First-principles data

(2×1)-reconstructed Ge(100) surface with each dimer capped by one OH and one H and all OH on the same side of the row, band of the Ge-O stretch of OH bonded to Ge (2 modes per cell) at the reacting site after the step O-H* + MoO2Cl2 → O-MoO2Cl* + HCl, cell covering 1.3 square nanometres by rev-vdW-DF2 (remark: not checked against measurements; the product may have lower forms) -> IR intensity per cell from the dynamic dipole normal to the surface 28 km/mol
short-circuited Mo(110)/Pca2_1-HfO2(001)/Mo(110) heterostructure, 8 cation planes thick, bcc Mo strained to fit the film, abrupt single-domain model, polarization counted from cubic fluorite, with 1 O removed for each outermost cation at its top interface, polarized toward the top interface by r2SCAN+rVV10 (remark: not checked against measurements) -> top-contact Schottky barrier for electrons minus that of the stoichiometric contact -1.75 eV
clean TiN(100), Cl atom (bonded to Ge, and to Ti of the surface; one of 4 alike) of intact adsorbed GeCl4, surface concentration Γ = 0.86 nm⁻² by PBEsol ΔSCF on r2SCAN+rVV10 geometries (remark: its lab check passed, but had no case like this; partly dissociated, with a bond stretched by over 18%) -> Cl 2p3/2 binding energy (referenced to the Fermi level, calibrated to one measured line) 198.81 eV
fluorinated m-HfO2(001) with 7.6 bridging F/nm², surface Hf atom (bonded to 4 O and 2 F, and to F of the adsorbate; 0.9 Å below the adsorbate-free surface's top heavy atom) beside intact adsorbed MoF6, surface concentration Γ = 0.95 nm⁻² by r2SCAN+rVV10 (remark: one of several forms of this termination; the surface is metastable, as it has a lower form; partly dissociated, with a bond stretched by over 18%; at best metastable, as a reacted form is lower) -> smallest bond length d(Hf–O) 1.93 Å, maximum Hf–O bond length 2.37 Å, smallest bond length d(Hf–F) 2.08 Å, maximum Hf–F bond length 2.16 Å, Hf–F(ads) bond length 2.15 Å